zirconium copper silicide (Zr4CuSi) (P4/mcc), (111) facet by DFT-r2SCAN => work function Φ 3.68 eV
Ni3B (Pnma), (011) surface, no spin by DFT-r2SCAN => work function Φ 4.80 eV
Ti-Au-Sn compound Ti6AuSn (Pm-3), (321) facet by DFT-r2SCAN => work function Φ 3.71 eV
iron cobalt silicide (Fe8Co2Si) (C2/m), (10-1) facet by DFT-r2SCAN => work function Φ 4.48 eV
Sc-Ru compound Sc5Ru3 (P63/mcm), (0001) facet by DFT-r2SCAN => work function Φ 3.31 eV
Ti3MoIr2 (Cmmm), (010) surface by DFT-r2SCAN => work function Φ 4.44 eV
Ta-Re-Au compound Ta6ReAu (Pm-3), (201) facet by r²SCAN+rVV10 => work function Φ 4.47 eV
nickel iridium silicide (NiIrSi) (F-43m), (210) facet, spin-paired calculation by DFT-r2SCAN => work function Φ 5.09 eV
yttrium zirconium silicide (Y2Zr3Si4) (P21/c), (001) facet by r²SCAN+rVV10 => work function Φ 3.49 eV
Nb4Re (R-3m), (12-35) surface by DFT-r2SCAN => work function Φ 3.81 eV
strontium chromium nitride (Sr3CrN3) (P63/m), (10-11) facet, spin-paired calculation by DFT-r2SCAN => work function Φ 2.52 eV
Sr-Bi compound SrBi3 (Pm-3m), (100) facet by DFT-PBEsol => work function Φ 4.09 eV
barium indium oxide (Ba3InO) (Pm-3m), (100) facet by DFT-r2SCAN => work function Φ 2.00 eV
Ca5Pt3 (I4/mcm), (101) surface by r²SCAN+rVV10 => work function Φ 2.92 eV
yttrium zirconium nitride (YZr4N4) (C2/m), (201) facet by DFT-r2SCAN => work function Φ 2.91 eV
scandium bismuth selenide (Sc2BiSe) (R-3m), (10-14) facet by r²SCAN+rVV10 => work function Φ 3.59 eV
Ca-Sc-Pd compound CaScPd2 (P4/mmm), (102) facet by DFT-r2SCAN => work function Φ 3.30 eV
Mg3Rh2Al (Fd-3m), (111) surface by DFT-r2SCAN => work function Φ 3.27 eV
Ti3Al (P63/mmc), (10-10) surface by DFT-r2SCAN => work function Φ 3.48 eV
Ca-Au-Bi compound Ca2Au2Bi (Cmmm), (111) facet by r²SCAN+rVV10 => work function Φ 3.48 eV
IrO2 (Pa-3), (111) surface by DFT-r2SCAN => work function Φ 5.98 eV
diiron silicide (Fe2Si) (P-3m1), (11-20) facet by DFT-r2SCAN => work function Φ 4.71 eV
In3Te2 (R-3m), (0001) surface by r²SCAN+rVV10 => work function Φ 4.24 eV
Sc-Mn-Pt compound ScMnPt2 (Pmmm), (102) facet by DFT-r2SCAN => work function Φ 4.12 eV